{"compound": "gas-phase oxidative addition NbHCp2 + HCl → NbH2Cp2Cl", "method": "PBE0-D3(BJ) on a saddle from the learned potential OrbMol-v2", "remark": "not checked against measurements; DFT didn't confirm this saddle", "transition-state electronic energy relative to the separated reactants, triplet path [kJ/mol]": 159.4}
{"compound": "gas-phase ligand exchange PtH(MeCp)(CH3)2 + SiH4 → PtH2(MeCp)(CH3) + SiH3CH3", "method": "ωB97M-V on a saddle from the learned potential OrbMol-v2", "remark": "not checked against measurements; DFT didn't confirm this saddle", "singlet transition-state energy without ZPE relative to the free reactants [kJ/mol]": 160.9}
{"compound": "the gas-phase protolysis WCl3I3 + HI → WCl2I4 + HCl", "method": "PW6B95-D3(BJ) on a saddle from the learned potential OrbMol-v2", "remark": "not checked against measurements; DFT didn't confirm this saddle", "singlet transition-state energy without ZPE relative to the free reactants [kJ/mol]": 82.4}
{"compound": "ligand redistribution RhF6(g) + AlI3(g) → RhF5I(g) + AlFI2(g)", "method": "PBE0-D3(BJ) on a saddle from the learned potential OrbMol-v2", "remark": "not checked against measurements; DFT didn't confirm this saddle", "transition-state electronic energy relative to the separated reactants (quartet path, step 2 of 2) [kJ/mol]": -381.8}
{"compound": "vapor-phase abstraction reaction of SiCl(CH3)3 with fluorine atoms producing SiCl(CH2)(CH3)2 and HF", "method": "PBE0-D3(BJ) on a saddle from the learned potential OrbMol-v2", "remark": "not checked against measurements; DFT didn't confirm this saddle", "saddle-point electronic energy relative to the reactant asymptote on the doublet potential energy surface [kJ/mol]": -3.0}
{"compound": "gas-phase reaction Pt(CH3)F(CO)2 + HF → PtF2(CO)2 + CH4", "method": "r²SCAN-D4 on a saddle from the learned potential OrbMol-v2", "remark": "not checked against measurements; DFT didn't confirm this saddle", "singlet transition-state energy without ZPE relative to the free reactants [kJ/mol]": 154.0}